Simulation summary

According to optB88-vdW on rev-vdW-DF2 geometries, an ordered monolayer of the thiol C11H22S (R-SH → RS* + ½ H2, R = undec-10-enyl) on (111) face of bare copper (4.55 molecules per nm², 1 per cell) (remark: this kind of calculation missed its lab check; without the metal adatoms that real thiolates bind; such changes were mostly too negative; noisy by about 0.05 eV) has a work function shift ΔΦ on coating of -0.73 eV.